Simulation summary

At the r²SCAN level, hexagonal HfVCAs (P6₃mc, hexagonal) shows a permittivity at 633 nm (ε1) of 2.5 and a permittivity at 633 nm (ε2) of 17.

At the r²SCAN level, LiBaCuAs2 (I-4m2) shows a permittivity at 633 nm (ε1) of 9.1 and a permittivity at 633 nm (ε2) of 12.

According to r²SCAN, rhombohedral Yb₃Ag₂Al₇ (R-3m, rhombohedral) has a permittivity at 633 nm (ε1) of -0.74 and a permittivity at 633 nm (ε2) of 24.

At the r²SCAN level, orthorhombic SrAg₆In₆ (Immm, orthorhombic) shows a permittivity at 633 nm (ε1) of -20 and a permittivity at 633 nm (ε2) of 23.